DFT results

With MACE-MPA-0+D3(BJ) (machine-learned potential), we obtain for tetragonal Cs4CrS4 in No. 121 an elastic constant C44 of 3.48 GPa, a VRH Poisson's ratio of 0.314, a v_L (polycrystal) of 2.609 km/s, an isotropic aggregate V_S of 1.359 km/s and a Debye temperature (elastic) of 136.7 K.
Calculations on tetragonal YCu2GeP in No. 107 with MACE-MPA-0 (machine-learned potential) yield an elastic constant C44 of 45.58 GPa, a VRH Poisson's ratio of 0.299, a v_L (polycrystal) of 4.879 km/s, an isotropic aggregate V_S of 2.611 km/s and a Debye temperature (elastic) of 343.5 K.
With MACE-MPA-0 (machine-learned potential), we obtain for MgSc2ZrO in P4/mmm an elastic constant C44 of 65.84 GPa, a VRH Poisson's ratio of 0.276, a v_L (polycrystal) of 6.630 km/s, an isotropic aggregate V_S of 3.690 km/s and a Debye temperature (elastic) of 461.5 K.
Calculations on tetragonal TaMnAl2 in No. 123 (in the VMnAl2 lattice) with PET-OMat-S (machine-learned potential) yield an elastic constant C44 of 138.5 GPa, a VRH Poisson's ratio of 0.314, a v_L (polycrystal) of 5.595 km/s, an isotropic aggregate V_S of 2.913 km/s and a Debye temperature (elastic) of 404.5 K.
With PET-MAD-S 1.6+D3(BJ) (machine-learned potential), we obtain for trigonal Cd3Hg2Zn3S8 in No. 156 an elastic constant C44 of 15.45 GPa, a VRH Poisson's ratio of 0.371, a v_L (polycrystal) of 4.068 km/s, an isotropic aggregate V_S of 1.843 km/s and a Debye temperature (elastic) of 217.8 K.
Calculations on Fe5B2Pb in I4/mcm with SevenNet-l3i5 (machine-learned potential) yield an elastic constant C44 of 28.54 GPa, a VRH Poisson's ratio of 0.346, a v_L (polycrystal) of 3.941 km/s, an isotropic aggregate V_S of 1.913 km/s and a Debye temperature (elastic) of 274.8 K.
Calculations on ZrTa3 in Fm-3m (on the lattice of TiTa3) with PBEsol yield an elastic constant C44 of 62.16 GPa, a VRH Poisson's ratio of 0.381, a v_L (polycrystal) of 4.415 km/s, an isotropic aggregate V_S of 1.939 km/s and a Debye temperature (elastic) of 251.9 K.
Calculations on tetragonal Ba4Mg3Cu in No. 123 with PET-OMAD-S (machine-learned potential) yield an elastic constant C44 of 11.80 GPa, a VRH Poisson's ratio of 0.279, a v_L (polycrystal) of 2.825 km/s, an isotropic aggregate V_S of 1.565 km/s and a Debye temperature (elastic) of 157.3 K.